Computed values

When PdNiCuIn2 [P3m1, No. 156] is calculated with GGA-PBEsol, the density of states within about 0.4 eV of the Fermi level is 0.484 states/eV per atom.
When a neutral Cu antisite on the Zr site in Zr4NiCu [P4/mcc, No. 124] (24 atoms per supercell) is calculated with BEEF-vdW, the density of states within about 0.4 eV of the Fermi level is 1.151 states/eV per atom.
When a neutral Si antisite on the C site in Ge10Si5C [Pm, No. 6] (64 atoms per supercell) is calculated with GFN1-xTB (tight binding), the density of states within about 0.4 eV of the Fermi level is 0.117 states/eV per atom.
We ran GGA-PBEsol on W2Ti3V3Si8 [Pmm2] and found that its density of states within about 0.4 eV of the Fermi level is 0.574 states/eV per atom.
We ran GGA-PBEsol on BaPt2P [Fddd, No. 70] and found that its density of states within about 0.4 eV of the Fermi level is 0.375 states/eV per atom.
When a Fe-on-Mn substitution in MnNi3 [P63/mmc, No. 194] (site fraction 1/6) is calculated with HSE06 hybrid DFT (remark: doubtful: the cells may be in different spin or electronic states, so their differences needn't come from the stated change), the density of states within about 0.4 eV of the Fermi level is 0.287 states/eV per atom, the spin polarisation near the Fermi level is -31.98 %, the net spin moment of the cell is 38.5 μB and the largest spin moment on one atom is 4.065 μB.
When a neutral Si vacancy (site 3 of 3) in La2Pd3InSi4 [P-4m2] (30-atom cell) is calculated with rMS-RPBEl, the density of states within about 0.4 eV of the Fermi level is 0.385 states/eV per atom.
When a neutral N-site vacancy (site 1 of 6) in Zr2TiNb3N6 [P3m1, No. 156] (48 atoms per supercell) is calculated with r2SCAN meta-GGA, the density of states within about 0.4 eV of the Fermi level is 0.364 states/eV per atom.
We ran HISS on a neutral Ga antisite on the Ge site in LaIr2GaGe [P4/nmm, No. 129] (30 atoms per supercell) and found that its density of states within about 0.4 eV of the Fermi level is 0.428 states/eV per atom.
We ran BEEF-vdW on Ruddlesden–Popper Sr3V2O7 and found that its density of states within about 0.4 eV of the Fermi level is 0.330 states/eV per atom.
When Y6P5As [C2/m, No. 12] is calculated with DFT-LDA, the density of states within about 0.4 eV of the Fermi level is 0.127 states/eV per atom.
We ran r2SCAN meta-GGA on a neutral Ni antisite on the Al site (next to 6 Ni) in Zr2PdNi3Al2 [P3m1, No. 156] (32 atoms per supercell) and found that its density of states within about 0.4 eV of the Fermi level is 0.593 states/eV per atom.
When La2In [Pnma, No. 62] is calculated with r2SCAN meta-GGA, the density of states within about 0.4 eV of the Fermi level is 1.043 states/eV per atom.
When a Sc-on-Hf substitution (site 2 of 3) in Hf5Ru6Sn [Immm, No. 71] (Sc doping level: 20%) is calculated with OFR2, the density of states within about 0.4 eV of the Fermi level is 0.305 states/eV per atom.
We ran rev-vdW-DF2 on a Li-on-Nb substitution in A15 Nb3Te (Li doping level: 16.7%) and found that its density of states within about 0.4 eV of the Fermi level is 0.693 states/eV per atom.
We ran r2SCAN+SOC on a Ge-on-Sb substitution in Pd7SnSb2 [Fmmm, No. 69] (site fraction 1/6) and found that its density of states within about 0.4 eV of the Fermi level is 0.334 states/eV per atom.